Simulation summary

Co3Ni2Ir2 [C2/m] by DFT (r2SCAN) => sizes of spin moments (with spin-orbit coupling, Co) 2.06 μB, sizes of spin moments (with spin-orbit coupling, Ni) 0.82 μB, sizes of spin moments (with spin-orbit coupling, Ir) 0.50 μB, net spin moment (with spin-orbit coupling) 8.37 μB per formula unit
La3IrAg2 [Cmmm] by DFT (r2SCAN) => density 8.81 g/cm³
Ag2Sr [Imma] by DFT (r2SCAN) => energy of formation -0.3 eV/atom
In3Cr2Br9 [P3m1] by r2SCAN+U+rVV10 => band centre from the valence band top (filled shells, Br 4p) -2.37 eV
Ac(OH)3 [P63/m] by r2SCAN shifted to the HSE06 gap => refractive index at 589 nm (across c) 1.71, refractive index at 589 nm (along c) 1.73
Pd2Ni13 [P-1] by DFT (r2SCAN) => energy of formation 0.1 eV/atom
InSiAs [Imm2] by r2SCAN+rVV10 => band centre from the valence band top (filled shells, As 4s) -11.15 eV, electrons per atom (filled shells, As 4p) 3.7, band centre from the valence band top (filled shells, As 4p) -3.13 eV
Sn5RhBa [P4/mmm] by DFT (r2SCAN) => energy of formation -0.4 eV/atom